Computed values

At the r2SCAN+rVV10 level, Cu (100) on t-ZrO₂ (001) (remark: this method failed a lab check: work of separation) shows a work of separation of 1.15 J/m².